Computed values

crystal & symmetry & method & remark & energy of mixing from TaSi2 and TaGe2 in the P6222 structure [meV/atom] \\
\hline
GeSi$_{5}$Ta$_{3}$ & C2 & DFT (r2SCAN) & doubtful: it includes the strain energy of another functional's geometry & 12.83 \\